Calculated properties

* Fm-3m ZrN(100) on P63/mmc NiSb(10-10): r2SCAN+rVV10 work of separation 1.49 J/m², shortest distance across 2.89 Å, contact potential -2.59 eV
* Mo$_{2}$C (101)/PbZrO$_{3}$ (011): r2SCAN+rVV10 (remark: this method failed a lab check: work of separation) work of separation 2.50 J/m²
* PbO (100)/CaMg$_{2}$Sb$_{2}$ (10-11): r2SCAN+rVV10 work of separation 0.361 J/m², shortest distance across 2.08 Å, interface dipole -0.476 eV
* FeSi (110)/Ag$_{3}$PO$_{4}$ (110): r2SCAN+rVV10 work of separation 2.17 J/m², shortest distance across 1.74 Å, interface dipole 0.451 eV
* Gd$_{2}$BiO$_{2}$ (101)/HfS$_{2}$ (0001): r2SCAN+rVV10 (remark: this method failed a lab check: work of separation) work of separation 0.743 J/m²
* TaC (100)/NaScO$_{2}$ (10-14): r2SCAN+rVV10 (remark: this method failed a lab check: work of separation) work of separation 2.36 J/m²
* P63/mmc Zr(0001) on I41/amd NbBO4(100): r2SCAN+rVV10 (remark: this method failed a lab check: work of separation) work of separation 3.61 J/m²
* SrTiO$_{3}$ (100)/CaHCl (001): r2SCAN+rVV10 work of separation 0.579 J/m², shortest distance across 2.69 Å, interface dipole 0.798 eV
* Sr$_{4}$As$_{2}$O (001)/monoclinic HfZrO$_{4}$ (001) [ferroelectric hafnia (100)]: r2SCAN+rVV10 work of separation 1.27 J/m², shortest distance across 2.52 Å, interface dipole -1.54 eV
* SnTe (100)/Ba$_{3}$In$_{2}$O$_{6}$ (001): r2SCAN+rVV10 work of separation 0.593 J/m², shortest distance across 2.16 Å, interface dipole 1.83 eV
* ZrH$_{2}$ (101)/Al (100): r2SCAN+rVV10 work of separation 2.16 J/m², shortest distance across 2.09 Å, contact potential -0.489 eV
* MoP (10-11)/monoclinic Ga$_{2}$O$_{3}$ (100): r2SCAN+rVV10 (remark: this method failed a lab check: work of separation) work of separation 1.14 J/m²